Computed values

DFT (r2SCAN) predicts that the bcc Mo Σ19 (116)[1-10] symmetric tilt grain boundary containing B (solute on the Mo site 0.9 Å away from the interface plane, boundary area of 0.61 nm² per solute atom) (remark: this method missed its lab check) has a segregation energy relative to an interstitial site in bulk Mo (negative = favorable segregation) of -2.63 eV.
DFT (r2SCAN) predicts that O at the Mo(110)/Ti(0001) coincidence interface (lowest-energy interstice, 1 solute/1.05 nm², 15:14 surface cells, 0.4° twist, 1.4% and -0.6% strain in Ti) (remark: not checked against measurements; an idealized interface, with no sites tried inside the Ti; the partner has distorted; a lower, rearranged form isn't counted) has a segregation energy relative to an interstitial site in bulk Mo (negative = favorable segregation) of -4.80 eV.
DFT-PBEsol gives H at the Mo(110)/Ru(0001) coincidence interface (one solute atom per 1.05 nm², with Ru strained 3% and 0.9% to fit a 15:16 surface-cell match at 24.7° rotation) (remark: not checked against measurements; an idealized interface, with no sites tried inside the Ru) a solute binding energy at the most stable site relative to an interstitial site in bulk Mo, negative if bound of -0.55 eV.